Nb21S8 (100)/CaO (100) interface
functional: r2SCAN+rVV10 with HSE06 band edges
remark: this method failed a lab check: a barrier's change between two metals on one substrate
electron barrier: 1.36 eV
hole barrier: 3.95 eV

Ge (110) contacted by Y
functional: r2SCAN with HSE06 band edges
electron barrier: 0.604 eV
hole barrier: 0.0487 eV

C2/c Pd5B2(201) on P41212 TeO2(101)
functional: r2SCAN+rVV10 with HSE06 band edges
remark: this method failed a lab check: a barrier's change between two metals on one substrate
electron barrier: 1.87 eV
hole barrier: 2.25 eV

AcH2 (110)/NaBr (110) interface
functional: r2SCAN+rVV10 with HSE06 band edges
remark: this method failed a lab check: a barrier's change between two metals on one substrate
electron barrier: 0.889 eV
hole barrier: 4.45 eV

BAs (110) contacted by TiC
functional: r2SCAN with HSE06 band edges
remark: this method failed a lab check: a barrier's change between two contacts on one III–V crystal; this method failed a lab check: a barrier's change between two nitrides or other such compounds on Si or Ge
electron barrier: 1.15 eV
hole barrier: 0.614 eV

NiTe2 (0001)/HgF2 (111) interface
functional: r2SCAN+rVV10 with HSE06 band edges
remark: this method failed a lab check: a barrier's change between two metals on one substrate
electron barrier: 0.00563 eV
hole barrier: 2.48 eV

monolayer α-In2Se3 (octahedral In down) on W(111)
functional: r2SCAN+rVV10 with HSE06 band edges
remark: the sheet didn't stay whole; this method failed a lab check: a barrier's change between two contacts, against spectra
electron barrier: -0.233 eV
hole barrier: 1.77 eV

Nb5Si3 (110)/BaTe (100) interface, lattice match 2
functional: r2SCAN+rVV10 with HSE06 band edges
remark: this method failed a lab check: a barrier's change between two metals on one substrate
electron barrier: -0.0147 eV
hole barrier: 2.06 eV

Pt (001)/Ca-terminated CaZrO3 (010)
functional: r2SCAN+rVV10 with HSE06 band edges
electron barrier: 2.55 eV

HfB12 (100)/MgS (100) interface
functional: r2SCAN+rVV10 with HSE06 band edges
remark: this method failed a lab check: a barrier's change between two metals on one substrate
electron barrier: 1.63 eV
hole barrier: 2.21 eV

Pt (111)/ML WSi2N4 junction
functional: r2SCAN+rVV10 with HSE06 band edges
remark: this method failed a lab check: a barrier's change between two contacts, against spectra
electron barrier: 2.01 eV
hole barrier: 0.681 eV

Ti5Si4 (100)/TiO2 (110) [P42/mnm] interface
functional: r2SCAN+rVV10 with HSE06 band edges
remark: this method failed a lab check: a barrier's change between two metals on one substrate
electron barrier: 0.393 eV
hole barrier: 2.98 eV

InAs (110) contacted by Rh
functional: r2SCAN with HSE06 band edges
remark: this method failed a lab check: a barrier's change between two contacts on one III–V crystal; this method failed a lab check: a barrier's change between two nitrides or other such compounds on Si or Ge
electron barrier: -0.507 eV
hole barrier: 0.756 eV

MnPd (001)/CaZrO3 (010) interface
functional: r2SCAN+rVV10 with HSE06 band edges
remark: this method failed a lab check: a barrier's change between two metals on one substrate
electron barrier: 1.24 eV
hole barrier: 4.39 eV

P63/mmc V2AlC(0001) on Fm-3m LiF(100)
functional: r2SCAN+rVV10 with HSE06 band edges
remark: this method failed a lab check: a barrier's change between two metals on one substrate
electron barrier: 5.98 eV
hole barrier: 5.87 eV

Al (100)/ZnSiN2 (010) interface
functional: r2SCAN+rVV10 with HSE06 band edges
remark: this method failed a lab check: a barrier's change between two metals on one substrate
electron barrier: 1.81 eV
hole barrier: 3.07 eV